TiV2C (space group #63) by r²SCAN → E_f -0.44 eV atom⁻¹
Th2Ge2SiTe (space group Amm2) by r²SCAN → E_f -0.88 eV atom⁻¹
CsSc3O5 (space group #38) by r²SCAN → calculated bandgap energy 3.92 eV
Lu2O2(CO3) (space group #63) by r²SCAN → G-modulus 59 GPa, Young's modulus 156 GPa
InGaTe2 (space group #160), (01-18) surface by r2SCAN+rVV10 (remark: may be polar) → surface energy γ 0.44 J/m2
K5TlBi4Se2S8 (space group R-3m) by G₀W₀@r2SCAN (with r2SCAN's spin-orbit coupling added) → calculated lowest direct energy gap at the G0W0 level including spin–orbit interaction 1.09 eV, calculated energy of the minimum direct gap above Eg in G₀W₀ with SO coupling 0.00 eV
BaB38N38 (space group P-1) by r2SCAN+rVV10 → net spin moment 0.00 μB per atom
LiNb3O6 (space group P63/mcm) by r²SCAN → elongation of the equilibrium crystal habit 1
NbOsSb (space group #189) by r²SCAN → maximum local moment m_max 0.62 μ_B, saturation magnetization 0.00 T, spin polarization ratio at the Fermi energy (absolute value) 0.00 %, energetic preference for ferromagnetism over the lowest-lying alternative ordering -15 meV per magnetic atom
CaMg26O27 (space group #225) by r2SCAN+rVV10 → G-modulus 133 GPa, Young's modulus 314 GPa
anatase TiO2 (space group #141) by HSE06 → calculated bandgap energy 3.71 eV [expt.: band gap = 3.2 eV (anatase, bulk)]
TeSe2 (space group #5), H at an interstitial site by the study of a defect (r2SCAN+rVV10, against HSE06's band edges) → ΔHf of the defect at EF = E_VBM + Eg/2 in its most favorable growth limit 1.55 eV
ZnBe2S3 (space group #169), (10-10) surface by r²SCAN → VBM depth below vacuum 6.56 eV
LiScIr4Si4 (space group #123) by GGA-PBEsol → net spin moment 0.00 μB per atom
Nb3Pt3Au2 (space group #86) by r²SCAN → bulk modulus B 229 GPa
Co3Cu2Si (space group P21/m), (001) surface by r²SCAN → adsorption energy of intact H2O (r²SCAN) -0.41 eV